Calculated properties

Task: estimate the LAK result for tetragonal NiAgIn₄ in P4/nbm, no. 125 (superlattice with a 1 + 1 repeat) (remark: doubtful: it includes the strain energy of another functional's geometry).
Answer: heat of formation 0.03 eV atom⁻¹

Task: estimate the WC result for NaSrSb in F-43m.
Answer: heat of formation -0.79 eV atom⁻¹

Task: estimate the DFT-PBEsol result for orthorhombic HfZrGe₄ in Amm2, no. 38 (superlattice with a 1 + 1 repeat).
Answer: heat of formation -0.64 eV atom⁻¹

Task: estimate the r2SCAN+rVV10 result for orthorhombic HfTiV₄Mo₂N₄ in Pmm2, no. 25 (superlattice with a 1 + 1 repeat) (remark: doubtful: it includes the strain energy of another functional's geometry).
Answer: heat of formation -0.95 eV atom⁻¹

Q: What does RPA@r2SCAN give for hexagonal TiAlB₄ in P6/mmm, no. 191 (superlattice with a 2 + 2 repeat)?
A: The heat of formation is -0.52 eV atom⁻¹.

Q: What does DFT-PBEsol give for monoclinic Ir₂Sn₂SeS in Pc, no. 7 (superlattice with a 2 + 2 repeat)?
A: The heat of formation is -0.47 eV atom⁻¹.

Q: What does SevenNet-0 (machine-learned potential) give for YGaGe2 in P4/mmm?
A: The heat of formation is -0.47 eV atom⁻¹.

Q: What does revTPSS give for ScCo2Al2 in I4/mmm (remark: doubtful: it includes the strain energy of another functional's geometry)?
A: The heat of formation is -0.23 eV atom⁻¹.

Q: What does DFT-HSE06 give for tetragonal La₂AgAuIn₆ in P4mm, no. 99 (superlattice with a 2 + 2 repeat)?
A: The heat of formation is -0.53 eV atom⁻¹.

Task: estimate the DFT-HSE06 result for tetragonal Pt₂NiGa in I4/mmm, no. 139 (remark: doubtful: it includes the strain energy of another functional's geometry).
Answer: heat of formation -0.64 eV atom⁻¹

Task: estimate the SevenNet-0 (machine-learned potential) result for Zr3GaN in Cmcm.
Answer: heat of formation -1.04 eV atom⁻¹

Task: estimate the RPA@r2SCAN result for WC-type TaC.
Answer: heat of formation -0.28 eV atom⁻¹
As measured, TaC (cubic, Fm-3m) has a formation enthalpy of -142.7 kJ/mol, or -0.7395 eV/atom (298 K).

Task: estimate the DFT-HSE06 result for MgCdTeSe in Cm (4 + 4 superlattice) (remark: doubtful: it includes the strain energy of another functional's geometry).
Answer: heat of formation -0.80 eV atom⁻¹

Q: What does r2SCAN+rVV10 give for monoclinic TiNi₂Pt₂ in P2/c, no. 13 (superlattice with a 2 + 2 repeat) (remark: doubtful: it includes the strain energy of another functional's geometry)?
A: The heat of formation is -0.22 eV atom⁻¹.

Task: estimate the MS-B86bl result for tetragonal Fe₃Co₂Ir₂Cu in P4/mmm, no. 123 (superlattice with a 2 + 2 repeat) (remark: doubtful: it includes the strain energy of another functional's geometry).
Answer: heat of formation -0.04 eV atom⁻¹

Q: What does AM05 give for Hf4WRu in P4/mmm (remark: doubtful: it includes the strain energy of another functional's geometry)?
A: The heat of formation is -0.14 eV atom⁻¹.